Calculated properties

Crystal	Symmetry	Case	Method	Remark	Result
Pb₃Si₃Sn₂	#38	-	r2SCAN meta-GGA	-	ρ_calc 6.289 g/cm^3; avg. NN distance r_NN 2.622 Å; cell parameter a 4.449 Å; unit-cell edge length b 8.792 Å; unit cell dimension c 12.74 Å; average distance from Sn to its 4 nearest neighbors 2.817 Å
Mg₂MoO₅	#63	-	HSEsol	-	highest Gamma-point phonon wavenumber of the calculated cell 899.2 1/cm
Ge₃O₈Ti	#47	lattice parameters set to Ge₃SiO₈ values	GLLB-SC	-	theoretical band gap 3.57 eV
HfVF6	Fm-3m	-	RPA@r²SCAN	-	enthalpy of formation -3.51 eV atom⁻¹
RbTaN2	R-3m	-	rSCAN	-	average electron effective mass 0.47 m0
ReSSe	#216	-	r2SCAN meta-GGA	-	average electron effective mass 0.42 m0
Ba2SiS4	P21/m	-	HSE06 hybrid DFT	-	theoretical band gap 4.15 eV
HgNiSi₂Y	#119	-	MACE-MPA-0 (machine-learned potential)	-	minimum optical phonon frequency ω_min at the Γ point (imaginary modes negative) 57.25 1/cm
Au₃Ni	#123	-	WC	-	mean density of states in a window of roughly ±0.2 eV centred on E_F 0.644 states/eV per atom
Co₃CuPt₂	#10	-	DFT (PBEsol)	-	compression modulus 230 GPa
CdPb₃S₂Se₂	#160	-	PET-OMAD-S (machine-learned potential)	-	minimum optical phonon frequency ω_min at the Γ point (imaginary modes negative) 38.14 1/cm
Hf₃IrRu₂	#123	-	SevenNet-l3i5 (machine-learned potential)	without LO-TO splitting	highest Γ-point phonon frequency 167 1/cm